Computed values

PBEsol on rescaled r²SCAN geometries run on cubic Cu (copper) in Fm-3m, (100) cleavage through a layer of interstitial H, H coverage 3.92 atoms nm⁻² or 1 per 4 primitive 1×1 cells, no net cell charge, cleavage through a 1.79 Å interlayer gap (remark: not checked against measurements) finished: ideal work of separation to form two relaxed surfaces = 3.25 J m⁻²
r²SCAN+rVV10 on r²SCAN geometries run on cubic Mo (molybdenum) in Im-3m, cleavage fracture on a (100) plane decorated with Ag_Mo substitutional defects, Ag coverage 2.52 atoms nm⁻² or 1 per 4 primitive 1×1 cells, no net cell charge, cleavage through a 1.58 Å interlayer gap (remark: not checked against measurements; r2SCAN probably overstates the clean faces' magnetism) finished: ideal work of separation to form two relaxed surfaces = 6.34 J m⁻²
r2SCAN run on tetragonal SnO2 (tin dioxide) in P42/mnm, cleavage along the (101) plane, structure type: rutile, bulk interlayer distance at the cut: 1.03 Å, termination: O on each side (remark: not checked against measurements) finished: ideal work of separation to form two surfaces relaxed with (1×1) periodicity = 3.46 J m⁻², rigid W_sep (both faces together, unrelaxed) = 4.22 J m⁻², maximum traction under rigid separation = 35.6 GPa, opening δ at σ_max = 0.45 Å, unrelaxed cleavage energy per broken bond = 1.80 eV
PBEsol on rescaled r²SCAN geometries run on hexagonal Ru (ruthenium) in P63/mmc, cleavage fracture on a (0001) plane decorated with Cu_Ru substitutional defects, Cu coverage 5.26 atoms nm⁻² or 1 per 3 primitive 1×1 cells, no net cell charge, cleavage through a 2.13 Å interlayer gap (remark: not checked against measurements) finished: ideal work of separation to form two relaxed surfaces = 5.35 J m⁻²